compound  space group  case  experiment  theory  result
TaMo  Pm-3m  1 + 1 superlattice  -  PBEsol  electronic DOS in a window of about ±0.4 eV centered on the Fermi energy 0.665 states/eV per atom; direction-averaged Drude plasma frequency 8.168 eV; direction-averaged ρλ 6.710 10⁻¹⁶ Ω m²
Zr2Mo  Fmmm, orthorhombic  -  -  PBE  electronic DOS in a window of about ±0.4 eV centered on the Fermi energy 1.271 states/eV per atom
Mn2CuCoGe2  P-6m2, hexagonal  -  -  PBE  electronic DOS in a window of about ±0.4 eV centered on the Fermi energy 0.731 states/eV per atom; spin polarization P close to the Fermi level -16.27 %; max. atomic spin moment ms 2.879 μB
Hf4CN  I-4m2, tetragonal  -  -  PBEsol  electronic DOS in a window of about ±0.4 eV centered on the Fermi energy 0.446 states/eV per atom
AgAuCuIn  Pmm2  1 + 1 superlattice  -  r2SCAN  electronic DOS in a window of about ±0.4 eV centered on the Fermi energy 0.272 states/eV per atom
Y2MnNiCo2  Pmma, orthorhombic  1/1 superlattice  -  PBEsol  electronic DOS in a window of about ±0.4 eV centered on the Fermi energy 1.088 states/eV per atom; spin polarization P close to the Fermi level -12.83 %; max. atomic spin moment ms 2.112 μB
HfScN2  P4/nmm, tetragonal  4/4 superlattice  -  LDA  electronic DOS in a window of about ±0.4 eV centered on the Fermi energy 0.196 states/eV per atom
MnAs (manganese arsenide)  P6_3/mmc, hexagonal  -  ordered moment = 3.4 μB (NiAs type, for Mn)  r2SCAN  electronic DOS in a window of about ±0.4 eV centered on the Fermi energy 0.474 states/eV per atom; spin polarization P close to the Fermi level -7.03 %; max. atomic spin moment ms 3.142 μB